tetragonal NbRh2Zn (I4/mmm, No. 139), shear strain of +5.4% between the [001] and [110] directions
functional: r2SCAN meta-GGA
reflectance at 589 nm: 55.16 %
refractive index at 589 nm: 4.697
extinction coefficient at 589 nm: 3.074
refractive index at 193 nm: 1.143